Calculated properties

- Ba1.125Sr1.875GeO [Pnma], random alloy: r2SCAN+rVV10 alloy mixing energy E_mix 18.5 meV atom⁻¹, solid-solution interaction parameter W 0.131 eV per shared site, crystal density 4.95 g/cm^3, volume in excess of the Vegard's law prediction 0.4 %
- Ge0.633Cr0.367Te [R3m], random alloy: r2SCAN+rVV10 alloy mixing energy E_mix 34.1 meV atom⁻¹, solid-solution interaction parameter W 0.294 eV per shared site, net spin magnetic moment per atom 0.73 Bohr magnetons per atom, crystal density 6.41 g/cm^3, volume in excess of the Vegard's law prediction -2.8 %